Simulation summary

Within BLYP, a (11-20) film of SrCuAs (about 8 Å thick (on the ordered crystal's own axes), with P for the outermost As) is found to have an E_vac − E_CBM of 2.23 eV.